DFT results

## Pt₃Ni₆La₂Ca (space group R3̄m)
r²SCAN results
La 5d PDOS per atom integrated over occupied states: 2.5
La 5d-band center vs. E_F (occupied states): -2.92 eV
La 4f PDOS per atom integrated over occupied states: 0.3
La 4f-band center vs. E_F (occupied states): -2.05 eV
Ni 3d PDOS per atom integrated over occupied states: 8.8
Ni 3d-band center vs. E_F (occupied states): -1.79 eV

## Y3Mg3RhIrCu (space group P-6)
r²SCAN results
Cu 3d PDOS per atom integrated over occupied states: 9.8
Cu 3d-band center vs. E_F (occupied states): -3.31 eV

## NiTiF6 (space group R-3)
r2SCAN+U results
Ni 3d PDOS per atom integrated over occupied states: 8.1
occupied Ni 3d band center relative to the valence band maximum: -1.37 eV
Ti 3d PDOS per atom integrated over occupied states: 1.7
occupied Ti 3d band center relative to the valence band maximum: -3.88 eV
F 2p PDOS per atom integrated over occupied states: 5.6
occupied F 2p band center relative to the valence band maximum: -2.82 eV

## TiGa2Al (space group I4/mmm)
r²SCAN results
Ti 3d PDOS per atom integrated over occupied states: 3.1
Ti 3d-band center vs. E_F (occupied states): -1.58 eV
Ga 4s PDOS per atom integrated over occupied states: 1.0
Ga 4s-band center vs. E_F (occupied states): -6.73 eV
Ga 4p PDOS per atom integrated over occupied states: 2.3
Ga 4p-band center vs. E_F (occupied states): -3.83 eV

## potassium tin tribromide (KSnBr₃) (space group Cmcm)
r2SCAN+rVV10 results
K 3p PDOS per atom integrated over occupied states: 6.0
occupied K 3p band center relative to the valence band maximum: -13.28 eV
Sn 5s PDOS per atom integrated over occupied states: 2.0
occupied Sn 5s band center relative to the valence band maximum: -5.25 eV
Sn 5p PDOS per atom integrated over occupied states: 1.4
Br 4p PDOS per atom integrated over occupied states: 5.5

## Ga₂Ti₂Sc (space group P4/mbm)
r²SCAN results
Sc 3d PDOS per atom integrated over occupied states: 1.8
Sc 3d-band center vs. E_F (occupied states): -1.20 eV
Ti 3d PDOS per atom integrated over occupied states: 2.9
Ti 3d-band center vs. E_F (occupied states): -1.18 eV
Ga 4s PDOS per atom integrated over occupied states: 1.2
Ga 4s-band center vs. E_F (occupied states): -6.63 eV

## Mo₄TlK₅O₁₆ (space group P2/m)
r²SCAN results
K 3p PDOS per atom integrated over occupied states: 6.0
occupied K 3p band center relative to the valence band maximum: -10.86 eV
Tl 6s PDOS per atom integrated over occupied states: 0.7
occupied Tl 6s band center relative to the valence band maximum: -5.37 eV
Tl 6p PDOS per atom integrated over occupied states: 0.7
occupied Tl 6p band center relative to the valence band maximum: -3.39 eV

## HfLa₂O₅ (space group Pnma)
r²SCAN results
O 2p PDOS per atom integrated over occupied states: 4.8
occupied O 2p band center relative to the valence band maximum: -1.48 eV